| formula | system | theory | remark | result |
|---|---|---|---|---|
| α-cristobalite SiO$_2$(101) at a single-silanol coverage of 4.9 groups/nm² | etch step (*O)3Si(CH3) + HF(g) + H2O(g) → (*O)2SiF(CH3) + *OH + H2O(g) (HF breaking the Si-O back bond, with H2O as the proton's relay), 1.63 nm² cell | rev-vdW-DF2//r2SCAN+rVV10 | not checked against measurements | co-adsorption energy of both molecules before reaction (negative if bound) -1.32 eV; reaction energy (from the separated reactants to the separated products) 0.70 eV; reaction energy (from the separated reactants to the separated products, at the best site found) -0.38 eV; reaction energy (from the separated reactants to the adsorbed products, before desorption) 0.32 eV |
| dimer-reconstructed Si(100)-(2×1) surface with each dimer atom capped by one H | etch step (*Si)2(*SiH)SiH + H2O(g) + NH3(g) → (*Si)2(*SiH)Si(OH) + H2(g) + NH3(g) (H2O replacing H, with NH3 as the proton's relay), 1.18 nm² cell | HSE06-D3(BJ)//r2SCAN+rVV10 | not checked against measurements | co-adsorption energy of both molecules before reaction (negative if bound) -0.66 eV; reaction energy (from the separated reactants to the separated products) -0.46 eV; reaction energy (from the separated reactants to the adsorbed products, before desorption) -0.88 eV; desorption energy of both gaseous products 0.42 eV |
| β-Si$_3$N$_4$(0001) surface with 6.0 NH$_2$ groups and 6.0 NH groups per nm² | etch step (*N)2(*NH)Si(OCH3) + HF(g) + H2O(g) → (*N)2SiF(OCH3)···*NH2 + H2O(g) (HF adding across the Si-N back bond (to *NH), with H2O as the proton's relay), 1.50 nm² cell | HSE06-D3(BJ)//r2SCAN+rVV10 with a ωB97M-V cluster correction | not checked against measurements | co-adsorption energy of both molecules before reaction (negative if bound) -1.18 eV; reaction energy (from the separated reactants to the separated products) 0.32 eV; reaction energy (from the separated reactants to the adsorbed products, before desorption) -0.16 eV; desorption energy of the gaseous product 0.48 eV |